Calculated properties

compound & case & method & hole mass (harmonic mean over directions) [m_e] \\
\hline
rhombohedral BaTiO₃ & uniaxial strain ∥ [0001]: +1.5% & revPBE & 1.209 \\